DFT results

* beta-AlF₃, interstitial copper atom: r2SCAN with HSE06 band edges E_ZPL (hole capture, initial charge 0) 6.93 eV, relaxation energy for hole capture in charge state 0 1.53 eV, free-to-bound emission peak (radiative hole capture, initial q = 0) 5.40 eV, PL band width W(300 K) for hole capture by the 0 state 0.73 eV
* LiTaF₆ (lithium tantalum fluoride) (R-3, rhombohedral), fluorine monovacancy: HSE06 (+1/0) donor level above the valence band 6.77 eV, (+1/0) donor level below the conduction band 1.84 eV
* Ca3ZnO4 (P4/mmm), (111) surface, ending in half a plane of CaO over CaO and ZnO, from the bulk band edges: r2SCAN E_vac − E_CBM 1.25 eV
* α-quartz GeO₂, interstitial nickel (Niᵢ) diffusion, charge state +1, unpaired electrons: 1: CCSD(T) embedded in RPA+ (remark: The program warned of embedding_open_shell_cut; this method missed its lab check) diffusion barrier along [0 0 1] 0.26 eV